First-principles data

Formula & Symmetry & System & Method & Remark & Result \\
\hline
AuPdSn₈ & C222 & - & SevenNet-0 (machine-learned potential) & - & lowest zone-centre optic mode frequency (negative when imaginary) 18.83 cm^-1 \\
AgMgY & P6̄2m & (101̄0) facet, film 6.5 angstroms in thickness & GGA-PBEsol & - & work function 3.15 eV \\
In3Al2P5 & Imm2 & - & SevenNet-0 (machine-learned potential) & - & volume per atom 23.9 Å^3/atom \\
O₂Ti & Fd3̄m & F(O), F doping level: 6.25% & PBE+U & doubtful & total magnetization of the cell 0.001 Bohr magnetons; largest atomic spin magnetic moment 0.000 Bohr magnetons \\
MgZnO2 & R3m & (11-20) surface, 9.8 Å film & GGA-PBE & - & E_vac − E_CBM 3.71 eV \\
AlIr₃ & Pm3̄m & neutral Al(Ir), 32-atom simulation cell & r²SCAN & - & density of states within about 0.4 eV of the Fermi energy 0.875 states/eV per atom \\
Li₁₆N₈Nb₂O & R3̄ & neutral Nᵢ, 27-atom supercell, referenced to the pure elements & GGA-PBEsol & doubtful: it includes the strain energy of another functional's geometry & E_form 1.52 eV \\
Hf₄IrSi₈Ti₃ & Pm & neutral Hf(Ti) (site 1 of 3), 32-atom simulation cell & r²SCAN & - & density of states within about 0.4 eV of the Fermi energy 0.400 states/eV per atom \\
CuHf & Pm3̄m & - & PBEsol+SOC & - & calculated energy band gap 0.00 eV \\
Mo2S3Se & P3m1 & neutral S-on-Mo antisite (next to 6 S), 24-atom cell & LDA & doubtful & total magnetization of the cell 0.001 Bohr magnetons \\
CHfNNb & R3m & neutral Nb(Hf), 28-atom simulation cell & LDA & - & density of states within about 0.4 eV of the Fermi energy 0.315 states/eV per atom \\
pyrite-type CuSe₂ & - & (001) facet, film 6.0 angstroms in thickness & LDA & - & density of states within about 0.2 eV of the Fermi energy 0.832 states/eV per atom \\